First-principles data

## Ca₂SiS₄ in Fd3̄m, cubic
r2SCAN meta-GGA results
E_form: -1.58 eV/atom

## CuMgAs in F4̄3m, cubic
r2SCAN meta-GGA results
E_form: -0.40 eV/atom

## PdIrMo in P3̄m1, trigonal
r2SCAN meta-GGA results
E_form: -0.12 eV/atom

## SnSr₃Se₄ in R3̄m, rhombohedral
r2SCAN+rVV10 results
E_form: -1.87 eV/atom

## PtSrP in P6₃/mmc, hexagonal
r2SCAN meta-GGA results
E_form: -1.25 eV/atom

## IrThSi in I4₁md, tetragonal
r2SCAN meta-GGA results
E_form: -1.10 eV/atom

## Cu₂NiBa₃ in Cmcm, orthorhombic
r2SCAN meta-GGA results
E_form: 0.04 eV/atom

## ZrHfSr₂Sb₂ in P4̄m2, tetragonal
r2SCAN+rVV10 results
E_form: -0.81 eV/atom

## TiPbF₆ in R3̄m, rhombohedral
r2SCAN meta-GGA results
E_form: -3.28 eV/atom

## IrMgSi in Pnma, orthorhombic
GGA-PBEsol results
E_form: -0.71 eV/atom

## GaCuCo in P2/m, monoclinic
r2SCAN meta-GGA results
E_form: -0.10 eV/atom

## AuBa₃H₅ in P6̄m2, hexagonal
r2SCAN meta-GGA results
E_form: -0.60 eV/atom